| Compound | Space group | Functional | Result |
|---|---|---|---|
| C13H16N4OS | P-1 | r²SCAN+rVV10 | d$_{NN}$(H–O) 1.00 angstrom; d$_{NN}$(H–N) 1.03 angstrom; d$_{NN}$(C–H) 1.08 angstrom; d$_{NN}$(C–N) 1.31 angstrom; d$_{NN}$(C–O) 1.34 angstrom; minimum C–C interatomic distance 1.38 angstrom |
| C$_{8}$H$_{7}$NS | P2$_{1}$ | r²SCAN+rVV10 | d$_{NN}$(C–H) 1.08 angstrom; d$_{NN}$(C–N) 1.16 angstrom; minimum C–C interatomic distance 1.39 angstrom; d$_{NN}$(C–S) 1.67 angstrom |
| Nb7Mo5 | Cmmm | r²SCAN | d$_{NN}$(Nb–Mo) 2.76 angstrom; minimum Mo–Mo interatomic distance 2.78 angstrom; minimum Nb–Nb interatomic distance 2.84 angstrom |
| Zn2MnWO6 (zinc manganese tungsten oxide) | P2_1/c | r²SCAN+U | d$_{NN}$(W–O) 1.90 angstrom; d$_{NN}$(Zn–O) 1.97 angstrom; d$_{NN}$(Mn–O) 2.06 angstrom |
| Ca2GaF7 | Pnma | r²SCAN | d$_{NN}$(Ga–F) 1.86 angstrom; d$_{NN}$(Ca–F) 2.24 angstrom |
| YPdB$_{4}$ | I4/mmm | r²SCAN | minimum B–B interatomic distance 1.67 angstrom; d$_{NN}$(Pd–B) 2.21 angstrom; d$_{NN}$(Y–B) 2.83 angstrom |
| YNi$_{9}$In$_{2}$ | R$\bar{3}$m | r²SCAN | minimum Ni–Ni interatomic distance 2.40 angstrom; d$_{NN}$(Ni–In) 2.78 angstrom; d$_{NN}$(Y–Ni) 2.81 angstrom |
| BaGaB$_{4}$O$_{8}$(OH)·H$_{2}$O | C2/c | r²SCAN | d$_{NN}$(H–O) 0.97 angstrom; d$_{NN}$(B–O) 1.35 angstrom; d$_{NN}$(Ga–O) 1.86 angstrom; d$_{NN}$(Ba–O) 2.65 angstrom |
| NbOCl$_{3}$ | P$\bar{4}$2$_{1}$m | r²SCAN+rVV10 | d$_{NN}$(Nb–O) 1.78 angstrom; d$_{NN}$(Nb–Cl) 2.28 angstrom |
| CrF$_{5}$ | P2$_{1}$2$_{1}$2$_{1}$ | r²SCAN+U+rVV10 | d$_{NN}$(Cr–F) 1.69 angstrom |
| La$_{5}$Sn$_{2}$Sb$_{2}$ | Cmce | r²SCAN+rVV10 | minimum Sn–Sn interatomic distance 3.08 angstrom; d$_{NN}$(La–Sb) 3.30 angstrom; d$_{NN}$(La–Sn) 3.30 angstrom |
| Ba$_{2}$Hg(BO$_{3}$)$_{2}$ | C2/m | r²SCAN | d$_{NN}$(B–O) 1.36 angstrom; d$_{NN}$(Hg–O) 2.29 angstrom; d$_{NN}$(Ba–O) 2.77 angstrom |
| LaFe8Si5 | I4/mcm | r²SCAN | d$_{NN}$(Fe–Si) 2.40 angstrom; d$_{NN}$(La–Si) 3.29 angstrom |
| Na3Bi(BO3)(PO4) | P21/m | r²SCAN | d$_{NN}$(B–O) 1.33 angstrom; d$_{NN}$(P–O) 1.52 angstrom; d$_{NN}$(Bi–O) 2.19 angstrom; d$_{NN}$(Na–O) 2.29 angstrom |
| VCoRuRh | Pmmm | r²SCAN | d$_{NN}$(Co–Ru) 2.59 angstrom; d$_{NN}$(V–Rh) 2.59 angstrom |
| NdMoBO$_{6}$ | P2$_{1}$/c | r²SCAN | d$_{NN}$(B–O) 1.33 angstrom; d$_{NN}$(Mo–O) 1.75 angstrom; d$_{NN}$(Nd–O) 2.40 angstrom |
| Cs$_{2}$KTl$_{3}$Cl$_{6}$ | C2/m | r²SCAN+rVV10 | d$_{NN}$(Tl–Cl) 2.95 angstrom; d$_{NN}$(K–Cl) 3.04 angstrom; d$_{NN}$(Cs–Cl) 3.39 angstrom |
| ScAgAu | I4mm | r²SCAN | d$_{NN}$(Sc–Au) 2.86 angstrom; d$_{NN}$(Sc–Ag) 2.89 angstrom |
| LiPu(HF$_{2}$)$_{2}$F$_{2}$ | P2$_{1}$/c | r²SCAN | d$_{NN}$(H–F) 1.11 angstrom; d$_{NN}$(Li–F) 1.93 angstrom; d$_{NN}$(Pu–F) 2.29 angstrom |
| La2Pd4Ga3Al | P-4m2 | r²SCAN | d$_{NN}$(Pd–Ga) 2.51 angstrom; d$_{NN}$(Pd–Al) 2.56 angstrom; d$_{NN}$(La–Pd) 3.34 angstrom |
| Ba$_{8}$AsN$_{4}$ | C2/m | r²SCAN+rVV10 | d$_{NN}$(Ba–N) 2.64 angstrom; d$_{NN}$(Ba–As) 3.23 angstrom |
| LiTl$_{2}$AgS$_{4}$ | I$\bar{4}$ | r²SCAN+rVV10 | d$_{NN}$(Li–S) 2.42 angstrom; d$_{NN}$(Ag–S) 2.53 angstrom; d$_{NN}$(Tl–S) 2.54 angstrom |
| CsCuI$_{2}$Cl$_{6}$ | P$\bar{1}$ | r²SCAN+rVV10 | d$_{NN}$(Cu–Cl) 2.18 angstrom; d$_{NN}$(I–Cl) 2.43 angstrom; d$_{NN}$(Cs–Cl) 3.48 angstrom |
| Y$_{2}$VRu$_{5}$Si$_{2}$ | P4/mbm | r²SCAN | d$_{NN}$(Ru–Si) 2.39 angstrom; d$_{NN}$(V–Ru) 2.65 angstrom; d$_{NN}$(Y–Si) 2.80 angstrom |